Simulation summary

PBE+D3(BJ) predicts that a 2D sheet of ordered Ge0.5Sn0.5I2 (in-plane strain: +0.75%, biaxial) (remark: doubtful) has a hole mass (harmonic mean over directions) of 1.150 m_e.
LDA gives edgarbaileyite (Hg6Si2O7) (under uniaxial strain of -1.6% in the [100] direction) a hole mass (harmonic mean over directions) of 0.742 m_e.
PBE+D3 gives ordered Ga0.75Al0.25P [Amm2, No. 38] (at a pressure of 1.5 GPa) a hole mass (harmonic mean over directions) of 0.238 m_e.
LDA predicts that GeSb2S4 [R3m, No. 160] (under uniaxial strain of +1% in the [0001] direction) (remark: doubtful: the gap is so narrow that the bands may be inverted) has a hole mass (harmonic mean over directions) of 0.174 m_e.
PBEsol gives Sr2ZnN2 [I4/mmm, No. 139] ((100)-plane biaxial strain: +2%) (remark: doubtful) a hole mass (harmonic mean over directions) of 0.737 m_e.
MS2 predicts that SnGe3Te4 [Cm] has a hole mass (harmonic mean over directions) of 0.194 m_e.
LDA predicts that theta-Al2O3 ((001)-plane biaxial strain: +0.8%) has a hole mass (harmonic mean over directions) of 3.912 m_e.
rSCAN predicts that Ba2ZrSnO6 [P4/mmm, No. 123] (under uniaxial strain of +0.5% in the [100] direction) has a hole mass (harmonic mean over directions) of 1.397 m_e, an energy relative to the unstrained cell of 0.239 meV/atom and a uniaxial stress, positive in tension of 1.326 GPa.